When BuOH adsorbed on dried amorphous SiO2, with strained, exposed Si and 1.4 free OH per nm² (coverage 0.69 × 10¹⁴ cm⁻², molecular state) is calculated with r2SCAN+rVV10 (remark: one small patch, and a learned potential made the glass; the surface is metastable, as it has a lower form), the deformation energy of the substrate is 0.90 eV, the E(adsorbate in adsorbed geometry) − E(relaxed free adsorbate) is 0.14 eV, the adsorbate-surface interaction energy E$_{int}$ at the adsorbed geometry is -2.68 eV and the ΔE$_c$,nl on adsorption (nonlocal dispersion term) is -0.37 eV.